First-principles data

| formula | theory | remark | result |
|---|---|---|---|
| HfSe3 on In2Se3-tet | HSE06 with r²SCAN's spin-orbit shift | - | calculated band gap of In2Se3-tet 1.50 eV; calculated band gap of HfSe3 1.05 eV |
| vertical WSi2N4/gallium(II) sulfide heterostructure of monolayers | HSE06 with r²SCAN's spin-orbit shift | - | calculated band gap of GaS 3.30 eV; calculated band gap of WSi2N4 2.73 eV |
| Bi2Te2Se on PtSSe | HSE06 with r²SCAN's spin-orbit shift | - | calculated band gap of PtSSe 2.11 eV |
| vertical antimony triiodide/PtSeTe heterostructure of monolayers | HSE06 with r²SCAN's spin-orbit shift | - | calculated band gap of PtSeTe 1.13 eV; calculated band gap of SbI3 2.42 eV |
| WTe2 on MoTe2 | HSE06 with r²SCAN's spin-orbit shift | - | calculated band gap of MoTe2 1.37 eV; calculated band gap of WTe2 1.14 eV |
| vertical In2Se3-tet/lead iodide heterostructure of monolayers | HSE06 with r²SCAN's spin-orbit shift | - | calculated band gap of PbI2 2.54 eV; calculated band gap of In2Se3-tet 1.50 eV |
| vertical tin diselenide/mercuric iodide heterostructure of monolayers | HSE06 with r²SCAN's spin-orbit shift | - | calculated band gap of HgI2 2.56 eV; calculated band gap of SnSe2 1.45 eV |
| vertical tungsten ditelluride/PtSSe heterostructure of monolayers | HSE06 with r²SCAN's spin-orbit shift | - | calculated band gap of PtSSe 2.11 eV; calculated band gap of WTe2 1.14 eV |
| CaFI on MoSeS | HSE06 with r²SCAN's spin-orbit shift | - | calculated band gap of MoSeS 1.94 eV; calculated band gap of CaFI 5.25 eV |
| vertical MoSTe/hafnium nitride iodide heterostructure of monolayers | HSE06 with r²SCAN's spin-orbit shift | - | calculated band gap of HfNI 1.37 eV; calculated band gap of MoSTe 1.49 eV |
| CdI2 on MgPSe3 | HSE06 with r²SCAN's spin-orbit shift | - | calculated band gap of MgPSe3 3.04 eV; calculated band gap of CdI2 3.12 eV |
| vertical PtSeTe/bismuth telluroiodide heterostructure of monolayers | HSE06 with r²SCAN's spin-orbit shift | unreliable, as it has next to no gap | calculated band gap of BiTeI 1.17 eV; calculated band gap of PtSeTe 1.13 eV |
| vertical bismuth oxychloride/platinum dioxide heterostructure of monolayers | HSE06 with r²SCAN's spin-orbit shift | - | calculated band gap of PtO2 3.43 eV; calculated band gap of BiOCl 3.51 eV |
| vertical gallium selenide/tungsten disulfide heterostructure of monolayers | HSE06 with r²SCAN's spin-orbit shift | - | calculated band gap of WS2 2.04 eV; calculated band gap of GaSe 2.98 eV |
| vertical ZnPS3/molybdenum disulfide heterostructure of monolayers | HSE06 with r²SCAN's spin-orbit shift | - | calculated band gap of MoS2 2.07 eV; calculated band gap of ZnPS3 3.43 eV |
| vertical lanthanum oxybromide/SiH heterostructure of monolayers | HSE06 with r²SCAN's spin-orbit shift | - | calculated band gap of SiH 2.91 eV; calculated band gap of LaOBr 5.54 eV |